crystal & symmetry & system & functional & remark & calculated minimum vertical band gap [eV] & measured \\
\hline
Ba₂HfS₄ & I4/mmm, tetragonal & - & HSE06 & - & 1.547 & - \\
AgAlSnS₄ & I4̄, tetragonal & biaxially strained by -0.8% in the (001) plane & HSE06 & - & 2.882 & - \\
Mg2SiO4 & I-42d & at 1.5 GPa & TASK & - & 7.596 & Mg2SiO4 (forsterite, olivine, Pnma) at ambient pressure: band gap 8.8 eV (approximate) \\
YNbO4 & P2/c & - & HISS & - & 6.297 & YNbO4 (C2/c): band gap 4.1 eV \\
Pb₆S₃SeTe₂ & C2/m, monoclinic & applied [010]–[100] shear of +5.4% & DD-RSH-CAM & - & 0.609 & - \\
CaCdAsCl & R-3m & on the lattice of CaZnAsCl & HSE06+D3(BJ) & - & 2.232 & - \\
CN & Pnnm, orthorhombic & biaxially strained by +2.4% in the (010) plane & HSE06 & doubtful: the cell may not be fully relaxed & 5.379 & - \\
InAlSb₂ & R3m, rhombohedral & - & HSE06 & - & 1.054 & - \\